First-principles data

1. Mg3CdTe4 (P-43m), interstitial F, an ordered alloy: DD-RSH-CAM (remark: the guest may have taken a host atom's site) r_min(F–Mg), charge state q = +3 1.89 Å